First-principles data

HSE06 hybrid DFT gives Ag2MnF6 (space group P-3, #147) a calculated least direct gap of 2.94 eV.
r2SCAN meta-GGA gives RbNaSeO3 (space group P-3m1, #164) a field gradient Vzz (Rb) of 2.00 ×10²¹ V/m², a field gradient's asymmetry (Rb) of 0.00, a quadrupole coupling size (Rb) of 6.44 MHz, a highest NQR line (Rb) of 3.22 MHz, a field gradient Vzz (Se) of -33.8 ×10²¹ V/m² and a field gradient's asymmetry (Se) of 0.00.
r2SCAN + spin-orbit coupling gives C11H15N5S (space group P-1, #2) a r2SCAN gap with the coupling of 3.14 eV.
r2SCAN+rVV10 gives RbKSe3 (space group Cmc21) a hole mass (along c) of 1.5 m_e, a hole mass (along a) of 1.8 m_e and a hole mass (along b) of 12 m_e.
r2SCAN meta-GGA gives Tl3Np2TiS6 (space group C2/m, #12) a magnetisation of 0.34 T.
HSE06 hybrid DFT gives KF2 (space group C2, #5) a calculated least direct gap of 4.43 eV.
r2SCAN meta-GGA predicts that YPdGa2Al (space group I-4m2, #119) has a states at the Fermi level per eV per atom of its element (Y 4d) of 0.77, a states at the Fermi level per eV per atom of its element (Pd 4d) of 0.23, a states at the Fermi level per eV per atom of its element (Ga 4s) of 0.025, a states at the Fermi level per eV per atom of its element (Ga 4p) of 0.34 and a states at the Fermi level per eV per atom of its element (Al 3p) of 0.19.
r2SCAN+rVV10 gives C16H20N4O4 (space group P-1, #2) an elastic constant (C44) of 2.6 GPa, an elastic constant (C55) of 11.2 GPa, an elastic constant (C66) of 3.9 GPa, an elastic constant (C14) of -3.0 GPa, an elastic constant (C15) of -6.6 GPa and an elastic constant (C16) of 2.3 GPa.
r2SCAN+U predicts that KFe(CO3)2 (space group R-3) has a mean electron effective mass of 8.00 electron masses.
r2SCAN meta-GGA predicts that V3WS6 (space group P6322) has a field gradient Vzz (W) of -11.9 ×10²¹ V/m², a field gradient's asymmetry (W) of 0.71, a field gradient Vzz (S) of 1.77 ×10²¹ V/m², a field gradient's asymmetry (S) of 0.12, a quadrupole coupling size (S) of 2.98 MHz and a highest NQR line (S) of 1.49 MHz.
r2SCAN + spin-orbit coupling gives KScGeCl6 (space group P-31c, #163) a valence spin splitting of 0.00 meV, a valence spin splitting coefficient α of 0.00 eV Å, a conduction spin splitting of 0.00 meV and a conduction spin splitting coefficient α of 0.00 eV Å.
r2SCAN meta-GGA predicts that Co3NiSb12 (space group R-3, #148) has an electrons per atom (filled shells, Co 3d) of 8.0, a band centre from the Fermi level (filled shells, Co 3d) of -2.20 eV, an electrons per atom (filled shells, Ni 3d) of 8.9, a band centre from the Fermi level (filled shells, Ni 3d) of -2.88 eV, an electrons per atom (filled shells, Sb 5s) of 1.7 and a band centre from the Fermi level (filled shells, Sb 5s) of -9.78 eV.
r2SCAN+rVV10 predicts that RbHCl2 (space group R-3m) has an electron mass (in the ab plane) of 0.54 m_e and an electron mass (along c) of 0.52 m_e.
r2SCAN meta-GGA gives RuV3S6 (space group P6_322, #182) a field gradient Vzz (Ru) of 4.40 ×10²¹ V/m², a field gradient's asymmetry (Ru) of 0.00, a quadrupole coupling size (Ru) of 48.9 MHz, a highest NQR line (Ru) of 14.7 MHz, a field gradient Vzz (S) of 4.01 ×10²¹ V/m² and a field gradient's asymmetry (S) of 0.35.
r2SCAN meta-GGA gives ordered Ta1.5Nb0.5S3 (space group P6_322, #182) a mean electron effective mass of 1.10 electron masses.
r2SCAN+rVV10 predicts that C4H6B12Cs2I12N2 (space group C2/m, #12) has a gap slope with pressure of -3.1 meV/GPa, a calculated gap slope with log volume of 0.04 eV, a calculated least direct gap slope with log volume of 0.87 eV and a hydrostatic bulk modulus of 14.1 GPa.
r2SCAN meta-GGA gives Sc2ReSi2 (space group P4/mbm) a wavelength (dip in reflectance) of 540 nm and a reflectance (dip in reflectance) of 46 %.
HSE06 hybrid DFT gives K2MoBr6 (space group I4/m, #87) a calculated least direct gap of 1.40 eV.
r2SCAN+rVV10 predicts that La3RuTe2 (space group I4/mmm, #139) has a field gradient Vzz (Ru) of 16.4 ×10²¹ V/m², a field gradient's asymmetry (Ru) of 0.00, a quadrupole coupling size (Ru) of 183 MHz, a highest NQR line (Ru) of 54.9 MHz, a field gradient Vzz (Te) of -2.63 ×10²¹ V/m² and a field gradient's asymmetry (Te) of 0.00.
r2SCAN meta-GGA gives Hf2ZrRh3 (space group P4/mmm, #123) a states at the Fermi level per eV per atom of its element (Hf 5d) of 0.55, a states at the Fermi level per eV per atom of its element (Zr 4d) of 1.50 and a states at the Fermi level per eV per atom of its element (Rh 4d) of 0.57.
r2SCAN meta-GGA predicts that HfVW (space group Imma, #74) has an electrons per atom (filled shells, Hf 5d) of 3.0, a band centre from the Fermi level (filled shells, Hf 5d) of -1.35 eV, an electrons per atom (filled shells, V 3d) of 3.9, a band centre from the Fermi level (filled shells, V 3d) of -1.13 eV, an electrons per atom (filled shells, W 5d) of 5.1 and a band centre from the Fermi level (filled shells, W 5d) of -1.89 eV.
r2SCAN meta-GGA gives Y3NCl6 (space group P-1, #2) a formation energy of -2.52 eV per atom.
r2SCAN+U gives CsIn2CrF6 (space group Pnnm, #58) an electron mass (along b) of 1.2 m_e, an electron mass (along a) of 1.2 m_e and an electron mass (along c) of 1.6 m_e.
r2SCAN meta-GGA predicts that CaLaRu2Ge2 (space group P4mm, #99) has an electrons per atom (filled shells, La 5d) of 2.2, a band centre from the Fermi level (filled shells, La 5d) of -2.35 eV, an electrons per atom (filled shells, La 4f) of 0.2, a band centre from the Fermi level (filled shells, La 4f) of -1.81 eV, an electrons per atom (filled shells, Ru 4d) of 7.5 and a band centre from the Fermi level (filled shells, Ru 4d) of -2.35 eV.
r2SCAN+rVV10 gives LaBiS (space group I4/mmm, #139) a quadrupole coupling size (Bi) of 903 MHz, a highest NQR line (Bi) of 150 MHz, a field gradient Vzz (S) of -3.47 ×10²¹ V/m², a field gradient's asymmetry (S) of 0.00, a quadrupole coupling size (S) of 5.83 MHz and a highest NQR line (S) of 2.91 MHz.
r2SCAN meta-GGA predicts that Sc3Al5O12 (space group Ia-3d) has an electron density of states mass of 1.8 m_e, an effective density of conduction states at 300 K of 5.9e+19 per cm³, a distance to the next conduction band of 0.13 eV, a hole mass of 4.1 m_e, a hole density of states mass of 8.5 m_e and an effective density of valence states at 300 K of 6.2e+20 per cm³.
r2SCAN+U predicts that Ce2Ta2O7Cl2 (space group C2/m, #12) has a formation energy of -3.37 eV per atom.
r2SCAN shifted to the HSE06 gap predicts that CdSeO3 (space group Pnma, #62) has a refractive index at 589 nm (along a) of 1.92, a refractive index at 589 nm (along b) of 2.06 and a refractive index at 589 nm (along c) of 2.05.
r2SCAN meta-GGA gives Cu2Mg(PO4)2 (space group P1) a shear modulus of 50.1 GPa, a Young's modulus of 127 GPa, a Poisson ratio of 0.27, a density of 3.98 g/cm³, a hydrostatic bulk modulus of 83.2 GPa and a universal anisotropy index of 1.4.
r2SCAN meta-GGA predicts that YTa2Fe9 (space group R-3m, #166) has a log moment slope with log volume of 1.01 and a hydrostatic bulk modulus of 163 GPa.
r2SCAN meta-GGA gives Na4Ga3Ge3O12I (space group P-43n, #218) a mean Bader charge (Na) of 0.88 e, a mean Bader charge (Ga) of 1.99 e, a mean Bader charge (Ge) of 2.50 e, a mean Bader charge (O) of -1.35 e and a mean Bader charge (I) of -0.83 e.
r2SCAN meta-GGA predicts that YCuSn (space group P63/mmc) has a unscreened plasma energy of free electrons of 3.02 eV, a least unscreened plasma energy over polarisations of 2.15 eV, a lowest plasmon of 13.67 eV, a plasmonic quality −ε1/ε2 at 633 nm of 0.34, a sunlight absorbed by an opaque piece of 47 % and a daylight through a 10 nm film of 38 %.